First-principles data

* theta-Al₂O₃, complex formed by a gallium dopant on an aluminum site and a hafnium dopant on an aluminum site, charge 0, spin 1/2, on the Al site with 4 O at a mean 1.77 Å and the Al site with 6 O at a mean 1.93 Å, about C1 symmetry: DD-PBE0 on HSE06 geometries (remark: this charge is never the stable one) spin population summed over all Al atoms 0.11 electrons, spin population summed over all Ga atoms 0.17 electrons, spin population summed over all Hf atoms 0.33 electrons, spin population summed over all O atoms 0.39 electrons
* wurtzite AlN in P6₃mc, complex formed by a hafnium dopant on an aluminum site and a zinc dopant on an aluminum site, charge +1, spin 1/2, about Cs symmetry: DFT-HSE06 spin population summed over all Al atoms 0.00 electrons, spin population summed over all Hf atoms 0.00 electrons, spin population summed over all N atoms 0.95 electrons, spin population summed over all Zn atoms 0.05 electrons